Compound, Symmetry, System, Method, Remark, Result
C3Si2, #160, 2 GPa, r2SCAN+rVV10, doubtful: the cell's symmetry or starting geometry may have kept it from a lower structure, DOS within ~0.2 eV of E_F 0.121 states/eV per atom
NiAgBi4, P4/mmm, -, r2SCAN, -, formation energy per atom 0.1 eV/atom
BaBiO6Rh, #162, -, AM05, doubtful: it includes the strain energy of another functional's geometry, energy relative to the P312 ordering -2.050 meV per atom
BPt6Sc2, #225, -, SevenNet-0 (machine-learned potential), -, lowest q = 0 optical phonon frequency ν_opt (minus sign if imaginary) 47.22 1/cm
Co4In3SbSn2, #156, -, PET-OMat-S (machine-learned potential), -, elastic stiffness c44 61.72 GPa; Hill-averaged Poisson ratio 0.358; longitudinal sound speed in the polycrystalline material 3.815 km/s; polycrystalline transverse sound velocity 1.796 km/s; Θ_D (elastic) 225.5 K
Al2AsP, #166, -, PET-OMat-S+D3(BJ) (machine-learned potential), -, lowest q = 0 optical phonon frequency ν_opt (minus sign if imaginary) 51.14 1/cm
Na2O6SeZr, #148, under biaxial strain of +1% in the (0001) plane, HSE06+BSE, -, binding energy of the first direct exciton 0.517 eV; n at 589 nm including e–h interaction 2.046
IrNiSn2Sr, #129, -, OFR2, -, calculated energy band gap 0.0 eV
Al4AsIn3Sb6, #160, -, PET-OMAD-S (machine-learned potential), -, bulk modulus B 49 GPa
FeNiPt2, #123, under biaxial strain of -0.75% in the (001) plane, r2SCAN, -, cell volume per atom 13 Å³ per atom
Fe6MnNi7, #123, -, r2SCAN, -, net magnetization 1.8 μ_B/atom
Co3Zn, Imm2, on the lattice of Rh3Zn, PBEsol, -, calculated energy band gap 0.0 eV
FeIn3Pt12, #123, -, HSE06, -, DOS within ~0.4 eV of E_F 0.413 states/eV per atom; spin polarization near the Fermi level -11.16 %; largest atomic spin magnetic moment 3.850 Bohr magnetons
CrInO2, #12, under biaxial strain of -0.75% in the (010) plane, PET-OMat-S (machine-learned potential), -, cell volume per atom 13 Å³ per atom
Ag8Ga, I4/mmm, -, r2SCAN+rVV10, -, formation energy per atom 0.0 eV/atom
O6RuSrTe, #149, -, HSE06, -, net magnetization 0.2 μ_B/atom
Br2CaClRb, #63, in the KCaClBr2 lattice, HSE06, -, "calculated direct gap E_g,dir 6.178 eV"
C7H7BrO4, #2, -, r2SCAN+D3(BJ), -, cell volume per atom 10 Å³ per atom
TaNi3AlGa, Pmm2, -, PBEsol, -, DOS within ~0.4 eV of E_F 0.669 states/eV per atom; energy relative to the Pmmm ordering 1.209 meV per atom
Ge2I6Sr, #12, under biaxial strain of -1% in the (001) plane, mBEEF, doubtful, hole conductivity effective mass (directional harmonic mean) 1.152 m_0
CdSiN2, R-3m, on the lattice of CdCN2, revTPSS, -, DOS within ~0.2 eV of E_F 0.162 states/eV per atom; average electron speed at the Fermi level 3.103 10⁵ m/s
FeAu2In, Pmmm, -, PBEsol, -, DOS within ~0.4 eV of E_F 0.714 states/eV per atom; largest atomic spin magnetic moment 2.665 Bohr magnetons
PdSe, #166, -, HSE06, -, DOS within ~0.2 eV of E_F 0.433 states/eV per atom; average electron speed at the Fermi level 8.030 10⁵ m/s
Pt3ReSc2Si4, #115, -, PBEsol, -, DOS within ~0.2 eV of E_F 0.439 states/eV per atom
GaCoF6, R-3, at 2.5 GPa, r2SCAN, -, cell parameter a 4.791 angstrom; c-axis length 13.22 angstrom; density 4.599 g/cm3; average nearest-neighbor distance ⟨d_NN⟩ 1.893 angstrom; distance from cobalt to the closest atom in its first coordination shell 1.903 angstrom; maximum distance from Co to its first-shell neighbors 1.903 angstrom
Co12PdRu3, #187, -, TASK, -, net magnetization 1.5 μ_B/atom
C6H14O5, #5, 1.5 GPa, rVV10, without LO-TO splitting, maximum zone-center phonon frequency (no LO-TO splitting) 3225 1/cm
AlBNSb, #156, -, PET-MAD-S 1.6 (machine-learned potential), -, formation energy per atom -0.1 eV/atom
Al5Pt4Ta, #123, -, r2SCAN, -, formation energy per atom -0.9 eV/atom
Al6CuIr2Ni, #38, 5 GPa, r2SCAN, -, maximum distance from Ni to its first-shell neighbors 3.086 angstrom; relative volume change -2.698 %
CuMnSc4Se8, #160, -, PET-OMat-S (machine-learned potential), -, bulk modulus B 59 GPa
MgZrIn, P4/nmm, -, r2SCAN, -, bulk modulus B 64 GPa